Computed values

low-density amorphous InGaZnO4 (4.75 g/cm³), O atom (bonded to 1 In, 1 Ga and 2 Zn; 3.30 Å from the defect) at an O vacancy (charge +2; the missing O was bonded to 1 In and 2 Ga; nearest metals In at 2.5 Å, Ga at 2.6 Å, Ga at 2.8 Å, Zn at 3.3 Å and Zn at 3.3 Å) by HSE06 on r²SCAN geometries (remark: such values missed their lab check; a learned potential made the glass; the sign means little, as η is near 1) => quadrupole coupling C_Q of ¹⁷O -2.54 MHz